Computed values

Q: What does DD-RSH-CAM give for Br substituting for Se in orthorhombic GeSe?
A: The shortest Br–Ge separation, defect charge +1 is 2.63 angstrom, the Br displacement from the ideal lattice site, charge state +1 is 0.13 angstrom, the shortest Br–Ge separation, defect charge -1 is 2.56 angstrom and the Br displacement from the ideal lattice site, charge state -1 is 0.15 angstrom.